DFT results

- Al2In3NAs3Sb (Cm): GGA-PBEsol Al5NAs3Sb–In5NAs3Sb mixing energy (Cm endmembers as reference) -48.19 meV per atom
- AlIn4NAs3Sb (Cm): r²SCAN (remark: doubtful: the cell and its end members may not have kept one structure) Al5NAs3Sb–In5NAs3Sb mixing energy (Cm endmembers as reference) 42.47 meV per atom